Calculations on the nitrogen-titanium pair (N$_\text{O}$–Ti$_\text{Hf}$) in monoclinic HfO$_{2}$ (P2$_{1}$/c) (charge +3, at a 3-fold site of O, C1 symmetry, local vibrational mode: the only one) with r²SCAN (remark: its lab check passed, but had no case like this; the structure may be metastable in r2SCAN) yield a harmonic wavenumber shift Δν for ¹⁵N-for-¹⁴N substitution at the defect's nitrogen atom of -17.3 cm-1.

With r²SCAN, we obtain for the beryllium-hydrogen pair (Be$_\text{C}$–H$_\text{i}$) in C (Fd-3m) (charge -1, Cs symmetry, local vibrational mode: the 2nd highest of 3) a change in harmonic wavenumber upon deuteration at the defect's H site of -457.4 cm-1, a harmonic frequency ratio r = ω(H)/ω(D) for deuterium substitution of the defect's hydrogen of 1.281 and a Δν$_{harm}$ (¹²C→¹³C, one C at 1.12 Å from defect H) of -10.6 cm-1.

Calculations on the tin-oxygen pair (Sn$_\text{Si}$–O$_\text{i}$) in α-quartz SiO$_{2}$ (P3$_{2}$21) (charge 0, C1 symmetry, local vibrational mode: the only one, in a phonon gap) with r²SCAN (remark: its lab check passed, but had no case like this) yield an isotopic shift in harmonic frequency when the defect's ¹⁶O is replaced by ¹⁸O of -11.1 cm-1 and a change in harmonic vibrational wavenumber when one ¹⁶O located 1.51 Å from the defect's oxygen is replaced by ¹⁸O of -27.2 cm-1.

Calculations on the nitrogen-vacancy pair (N$_\text{O}$–V$_\text{Ga}$) in beta-Ga$_{2}$O$_{3}$ (C2/m) (charge +3, at a 4-fold site of Ga and a 3-fold site of O, C1 but nearly Cs symmetry, local vibrational mode: the 2nd highest of 3) with r²SCAN (remark: its lab check passed, but had no case like this; the defect's name may not fit its relaxed structure) yield a harmonic wavenumber shift Δν for ¹⁵N-for-¹⁴N substitution at the defect's nitrogen atom of -24.4 cm-1.

With r²SCAN, we obtain for a nitrogen self-interstitial (N$_\text{i}$) in β-Si$_{3}$N$_{4}$ (P6$_{3}$/m) (charge +2, Cs symmetry, local vibrational mode: the only one, mainly a stretch of N-N) a harmonic wavenumber shift Δν for ¹⁵N-for-¹⁴N substitution at the defect's nitrogen atom of -36.0 cm-1 and a harmonic mode shift Δν on ¹⁵N labelling of one ¹⁴N site 1.17 Å away from the defect N of -29.1 cm-1.

Calculations on the oxygen-hydrogen pair (O$_\text{S}$–H$_\text{i}$) in 2H-MoS$_{2}$ (P6$_{3}$/mmc) (2H polytype, at the measured lattice, charge +1, C3v symmetry, local vibrational mode: the highest of 3, mainly a stretch of O-H) with r²SCAN yield a change in harmonic wavenumber upon deuteration at the defect's H site of -980.8 cm-1, a harmonic frequency ratio r = ω(H)/ω(D) for deuterium substitution of the defect's hydrogen of 1.373 and an isotopic shift in harmonic frequency when the defect's ¹⁶O is replaced by ¹⁸O of -11.9 cm-1.

With r²SCAN, we obtain for C on Al's site next to F on O's site in α-Al2O3 (R-3c) (charge +2, C1 symmetry, local vibrational mode: the highest of 3) (remark: its lab check passed, but had no case like this) a change in harmonic wavenumber when the defect's carbon-12 atom is replaced by carbon-13 of -41.4 cm-1.

With r²SCAN, we obtain for the aluminum-fluorine pair (Al$_\text{Si}$–F$_\text{i}$) in 4H-SiC (4H polytype, charge 0, Cs symmetry, local vibrational mode: the 4th highest of 4, mostly of atoms other than the defect's F and Al, in a phonon gap) (remark: its lab check passed, but had no case like this) a Δν$_{harm}$ (¹²C→¹³C, one C at 2.36 Å from defect Al) of -19.3 cm-1.

With r²SCAN, we obtain for the hydrogen-hydrogen pair (H$_\text{i}$–H$_\text{i}$) in rock-salt MgO (charge 0, C3v symmetry, local vibrational mode: the 3rd highest of 4, mainly a rattling of the whole H2 molecule, 2-fold degenerate) (remark: the structure may be metastable in r2SCAN; the structure changed as it relaxed) a Δω$_{harm}$ (H → D at both defect H atoms) of -296.1 cm-1 and a H/D wavenumber ratio in the harmonic approximation on deuteration of both of the defect's hydrogen atoms of 1.348.

With r²SCAN, we obtain for a silicon-for-zinc substitution (Si$_\text{Zn}$) in wurtzite ZnO (charge +2, C3v symmetry, local vibrational mode: the highest of 3, 2-fold degenerate) (remark: its lab check passed, but had no case like this) a ²⁸Si→³⁰Si isotope shift of the harmonic frequency for the defect's Si atom of -12.6 cm-1.

With r²SCAN, we obtain for the nitrogen-oxygen pair (N$_\text{i}$–O$_\text{i}$) in diamond cubic Si (Fd-3m) (charge -1, Cs symmetry, local vibrational mode: the highest of 5, an asymmetric Si-O-Si stretch) an isotopic shift in harmonic frequency when the defect's ¹⁶O is replaced by ¹⁸O of -40.8 cm-1 and a harmonic wavenumber shift Δν for ¹⁵N-for-¹⁴N substitution at the defect's nitrogen atom of -1.1 cm-1.

Calculations on the carbon-zinc pair (C$_\text{O}$–Zn$_\text{In}$) in cubic In$_{2}$O$_{3}$ (charge +3, C1 symmetry, local vibrational mode: the 2nd highest of 3) with r²SCAN (remark: its lab check passed, but had no case like this) yield a change in harmonic wavenumber when the defect's carbon-12 atom is replaced by carbon-13 of -28.6 cm-1 and a ¹⁶O → ¹⁸O isotope shift of the harmonic frequency for an O atom 1.29 Å from the defect C atom of -23.9 cm-1.

Calculations on B on Ge's site next to interstitial H in zinc-blende SiGe (F-43m) (an ordered alloy, charge 0, C3v symmetry, local vibrational mode: the 2nd highest of 6, 2-fold degenerate) with r²SCAN yield a ¹¹B→¹⁰B isotope shift of the harmonic frequency for the defect's B atom of 24.9 cm-1.

Calculations on the boron-hydrogen pair (B$_\text{Al}$–H$_\text{i}$) in wurtzite AlN (charge -1, Cs symmetry, local vibrational mode: the highest of 5, mainly a stretch of B-H) with r²SCAN yield a change in harmonic wavenumber upon deuteration at the defect's H site of -661.6 cm-1, a harmonic frequency ratio r = ω(H)/ω(D) for deuterium substitution of the defect's hydrogen of 1.376 and a ¹¹B→¹⁰B isotope shift of the harmonic frequency for the defect's B atom of 5.8 cm-1.

Calculations on a silicon-for-hafnium substitution (Si$_\text{Hf}$) in ordered Hf$_{0.5}$Zr$_{0.5}$O$_{2}$ (Pc) (polar orthorhombic phase, Hf and Zr in alternate (001) planes, charge 0, C1 symmetry, local vibrational mode: the 3rd highest of 3, mostly of atoms other than the defect's Si) with r²SCAN (remark: its lab check passed, but had no case like this; the structure may be metastable in r2SCAN) yield a ²⁸Si→³⁰Si isotope shift of the harmonic frequency for the defect's Si atom of -0.7 cm-1.

Calculations on the lanthanum-hydrogen pair (La$_\text{Zr}$–H$_\text{i}$) in monoclinic ZrO$_{2}$ (P2$_{1}$/c) (charge 0, C1 symmetry, local vibrational mode: the highest of 2, mainly a stretch of O-H) with r²SCAN (remark: the structure may be metastable in r2SCAN; rough, as the stretch pulls hard on its neighbours) yield a change in harmonic wavenumber upon deuteration at the defect's H site of -924.4 cm-1, a harmonic frequency ratio r = ω(H)/ω(D) for deuterium substitution of the defect's hydrogen of 1.375 and a ¹⁶O → ¹⁸O isotope shift of the harmonic frequency for an O atom 0.98 Å from the defect H atom of -10.7 cm-1.

Calculations on the silicon-silicon pair (Si$_\text{As}$–Si$_\text{Ga}$) in cubic GaAs (charge 0, C3v symmetry, local vibrational mode: the 2nd highest of 4, 2-fold degenerate) with r²SCAN yield an isotopic shift of the harmonic frequency on replacing both ²⁸Si atoms of the defect with ³⁰Si of -10.7 cm-1.

With r²SCAN, we obtain for the iron-sulfur pair (Fe$_\text{Ga}$–S$_\text{N}$) in wurtzite GaN (charge +1, C3v symmetry, local vibrational mode: the highest of 2, mainly a stretch of Fe-S, in a phonon gap) (remark: its lab check passed, but had no case like this) a Δω$_{harm}$ (³²S → ³⁴S, defect S atom) of -8.8 cm-1.

With r²SCAN, we obtain for the nitrogen-vacancy pair (N$_\text{P}$–V$_\text{P}$) in zinc-blende InP (F-43m) (charge +3, Cs symmetry, local vibrational mode: the 2nd highest of 3) a harmonic wavenumber shift Δν for ¹⁵N-for-¹⁴N substitution at the defect's nitrogen atom of -13.8 cm-1.

With r²SCAN, we obtain for the nitrogen-phosphorus pair (N$_\text{O}$–P$_\text{Si}$) in HfSiO$_{4}$ (I4$_{1}$/amd) (charge -2, Cs symmetry, local vibrational mode: the highest of 3, mainly a stretch of P-N) (remark: its lab check passed, but had no case like this; may lie within the host's longitudinal optical band) a harmonic wavenumber shift Δν for ¹⁵N-for-¹⁴N substitution at the defect's nitrogen atom of -21.7 cm-1.

Calculations on the hydrogen-oxygen pair (H$_\text{i}$–O$_\text{i}$) in InGaZnO$_{4}$ (P2/m) (Ga and Zn ordered in rows, charge +1, C1 symmetry, local vibrational mode: the 3rd highest of 4, shared by the defect's O and H) with r²SCAN (remark: its lab check passed, but had no case like this) yield a change in harmonic wavenumber upon deuteration at the defect's H site of -1.3 cm-1, a harmonic frequency ratio r = ω(H)/ω(D) for deuterium substitution of the defect's hydrogen of 1.001, an isotopic shift in harmonic frequency when the defect's ¹⁶O is replaced by ¹⁸O of -16.0 cm-1 and a change in harmonic vibrational wavenumber when one ¹⁶O located 1.45 Å from the defect's oxygen is replaced by ¹⁸O of -33.8 cm-1.

With r²SCAN, we obtain for the nitrogen-hydrogen pair (N$_\text{O}$–H$_\text{i}$) in hexagonal La$_{2}$O$_{3}$ (charge 0, at a 6-fold site of O, C3v symmetry, local vibrational mode: the highest of 2, mainly a stretch of N-H) a change in harmonic wavenumber upon deuteration at the defect's H site of -913.6 cm-1, a harmonic frequency ratio r = ω(H)/ω(D) for deuterium substitution of the defect's hydrogen of 1.368 and a harmonic wavenumber shift Δν for ¹⁵N-for-¹⁴N substitution at the defect's nitrogen atom of -7.5 cm-1.

With r²SCAN, we obtain for the hydrogen interstitial (H$_\text{i}$) in zinc-blende GaP (charge -1, C3v symmetry, local vibrational mode: the highest of 2, mainly a stretch of Ga-H) (remark: rough, as the stretch pulls hard on its neighbours) a change in harmonic wavenumber upon deuteration at the defect's H site of -382.8 cm-1 and a harmonic frequency ratio r = ω(H)/ω(D) for deuterium substitution of the defect's hydrogen of 1.407.

With r²SCAN, we obtain for the hydrogen interstitial (H$_\text{i}$) in wurtzite BeO (P6$_{3}$mc) (charge -1, C3v symmetry, local vibrational mode: the highest of 2, 2-fold degenerate) a change in harmonic wavenumber upon deuteration at the defect's H site of -580.6 cm-1 and a harmonic frequency ratio r = ω(H)/ω(D) for deuterium substitution of the defect's hydrogen of 1.390.

Calculations on the oxygen-silicon pair (O$_\text{As}$–Si$_\text{Al}$) in zinc-blende AlAs (charge +1, C3v symmetry, local vibrational mode: the 3rd highest of 5, in a phonon gap) with r²SCAN (remark: its lab check passed, but had no case like this) yield an isotopic shift in harmonic frequency when the defect's ¹⁶O is replaced by ¹⁸O of -9.5 cm-1.